ordered Cd0.4Zn0.6Se [R3m, no. 160], (11-20) facet, 4.1 Å film
functional: hybrid DFT (HSE06)
E_vac − E_CBM: 3.32 eV

Ba5Sb4 [Cmce, no. 64], (001) facet, 18.0 Å film
functional: SCAN+rVV10
E_vac − E_CBM: 1.85 eV

SrHN [Pnma, no. 62], (001) facet, 11.1 Å film
functional: hybrid DFT (HSE06)
E_vac − E_CBM: 0.95 eV

NaMg2AlSe4 [I-42m], (100) surface, 15.7 Å film
functional: SOGGA
E_vac − E_CBM: 3.99 eV

IrAsTe [P213, no. 198], (001) facet, 6.2 Å film
functional: mBEEF
E_vac − E_CBM: 4.68 eV

Sr2SiO4 [Fddd], (001) surface, 6.4 Å film
functional: DFT (PBEsol)
E_vac − E_CBM: 2.39 eV

Ca2CdI6 [P-31m, no. 162], freestanding sheet, 2 layers
functional: r²SCAN+D3(BJ)
E_vac − E_CBM: 3.71 eV

NaHgSe [C2/m, no. 12], (010) facet, 8.0 Å film
functional: DFT (PBEsol)
E_vac − E_CBM: 3.32 eV